First-principles data

MS-PBEl gives Hf3Pt2NiAl3 (P-62m) (uniaxially strained by +1.6% along [0001]) a density of states within about 0.2 eV of the Fermi level of 0.364 states/eV per atom and an energy relative to the unstrained cell of 1.252 meV/atom.
r2SCAN+rVV10 gives Ti2Re2S7Se (P3m1) (at 2 GPa) a net magnetic moment of 0.11 μB/atom.
OFR2 predicts that Mg2GdPt9 (R-3m) has a density of states within about 0.4 eV of the Fermi level of 0.640 states/eV per atom, a spin polarisation near the Fermi level of -1.13 % and a largest spin moment on one atom of 6.641 μB.
hybrid DFT (HSE06) gives HgCd3STe3 (R3m) a formation energy of -0.51 eV/atom.
hybrid DFT (HSE06) predicts that MgMnRu2 (R-3m) (remark: doubtful) has a volume of 14.4 Å³/atom.
RS-DDH predicts that GaVO4 (P2/c) (on the lattice of GaTaO4) has a calculated band gap of 2.58 eV.
LDA+SOC gives SnC6Si (Amm2) a calculated band gap of 0.00 eV.
DFT-PBEsol predicts that NaMgSbI6 (P312) has a lowest optical phonon at the zone centre (negative if imaginary) of 24.53 cm⁻¹, a mean electronic relative permittivity of 5.404, a long-wavelength refractive index (mean over directions) of 2.325 and a birefringence (extraordinary less ordinary index) of -0.191.
PET-MAD-S 1.6 (machine-learned potential) gives CdZnSSe (R3m) (on the lattice of MgZnSSe) a lowest optical phonon at the zone centre (negative if imaginary) of 43.77 cm⁻¹.
hybrid DFT (HSE06) gives Cs3SO4H (P-43m) a bulk modulus of 19 GPa.
HSEsol gives Fe13Ge3 (Pm-3m) (+1.5% uniaxial strain along [110]) a calculated band gap of 0.00 eV.
DFT-PBEsol gives Nb2Co2GaBi (I-42d) an elastic constant C13 of 101.2 GPa, an elastic constant C33 of 293.8 GPa, an elastic constant C44 of 70.94 GPa, a Poisson's ratio (Hill average) of 0.291, a longitudinal speed of sound in a polycrystal of 5.330 km/s and a transverse speed of sound in a polycrystal of 2.895 km/s.
vdW-DF-cx gives CrMnF6 (R-3) a density of states within about 0.2 eV of the Fermi level of 0.511 states/eV per atom, a spin polarisation near the Fermi level of 85.32 % and a largest spin moment on one atom of 3.502 μB.
r2SCAN+D3(BJ) predicts that SnBiSe3 (R-3) has a volume of 29.4 Å³/atom.
DFT-PBEsol predicts that NiPtAg4Cu10 (Pm) has a density of states within about 0.4 eV of the Fermi level of 0.398 states/eV per atom.
GLLB-SC predicts that PS3F (Pc) has a calculated smallest direct gap of 3.954 eV.
DFT (r2SCAN) gives stannite-type Cu2CdGeTe4 (uniaxially strained by -1% along [001]) a mean transverse strain of 0.387 %.
MEAM (force field) predicts that CSi4 (Imm2) has a volume of 16.1 Å³/atom.
TASK gives InGa3PSb3 (Amm2) ((100) plane strained biaxially by -1.5%) a median energy of the optical transitions of 4.215 eV.
rev-vdW-DF2 predicts that WMo3S6Se2 (Imm2) has a volume of 18.6 Å³/atom.
PBEsol+DMFT predicts that Mn3Fe3Pt2Ni2 (P4mm) has a largest lasting moment of a d shell in the paramagnet of 3.654 μB and a largest instantaneous moment of a d shell of 3.795 μB.
PET-OMAD-S (machine-learned potential) predicts that Hf3NbCN2 (Imm2) (uniaxially strained by -0.5% along [001]) has an energy relative to the unstrained cell of 0.351 meV/atom and a uniaxial stress, positive in tension of -1.811 GPa.
hybrid DFT (HSE06) predicts that Au5Cd (P-62m) (remark: doubtful: it includes the strain energy of another functional's geometry) has a formation energy of -0.09 eV/atom.
rev-vdW-DF2 gives SNF3 (Pnma) (at a pressure of 2 GPa) (remark: doubtful: two programs disagree under rev-vdW-DF2) a volume of 13.5 Å³/atom.